Simulation summary

TcSi22O44(SO4) in C2 | r²SCAN | formation energy: -2.80 eV per atom